Computed values

Task: estimate the r²SCAN ΔSCF on r²SCAN+rVV10 geometries result for a surface Al atom (bonded to 5 O; 0.6 Å below the adsorbate-free surface's top heavy atom) beside reacted ZnMe2 (split into CH3Zn (on O) and CH3 (on Al)) on bare (0001) surface of α-Al<sub>2</sub>O<sub>3</sub> (coverage 0.73 per nm²) (remark: its lab check passed, but had no case like this; other products may be lower).
Answer: E<sub>B</sub>(Al 2p3/2) − E<sub>B</sub>(substrate Al 2p3/2) -0.20 eV, initial-state contribution to the Al 2p3/2 core-level shift relative to the substrate peak -0.39 eV and screening component of the substrate-referenced aluminum 2p3/2 binding-energy shift 0.19 eV

Task: estimate the ωB97M-V//ωB97X-D3(BJ) result for the gas-phase dissociative ionization e⁻ + n-Si4H10 → SiH3SiH2SiH2SiH2 + H⁺ + 2 e⁻ (parent molecule: tetrasilane) (remark: not checked against measurements).
Answer: thermochemical threshold at 0 K 17.22 eV